Simulation summary

The reaction O-H* + W(NtBu)2(NMe2)2 → O-W(NtBu)(NHtBu)(NMe2)2* (addition across a double bond) on (101)-oriented alpha-cristobalite SiO2 with a silanol number of 4.9 OH/nm2 (all single silanols) (computational cell spanning 1.63 nm^2) was studied in RPBE//r2SCAN+rVV10 (remark: not checked against measurements), where its activation barrier (largest rise from a minimum to a saddle) equals 0.34 eV, its transition-state energy (relative to the separated reactants) equals 0.78 eV, its reverse barrier (largest rise from a minimum to a saddle) equals 0.08 eV and its overall barrier (largest rise from any state to a later one) equals 0.78 eV.
Within HSE06-D3(BJ)//r2SCAN+rVV10, the reaction SiH3CH3(g) + H* → SiH2CH3* + H2(g) (exchange with a surface group; the two bonds swap partners) at a surface Ge atom on H/Ge(110) (1.36 nm² simulation cell) (remark: not checked against measurements) is found to have an activation barrier (from the adsorbed state) of 2.22 eV, a transition-state energy (relative to the separated reactants) of 1.94 eV, a reverse barrier (from the adsorbed products) of 2.39 eV and an overall barrier (largest rise from any state to a later one, desorption included) of 2.22 eV.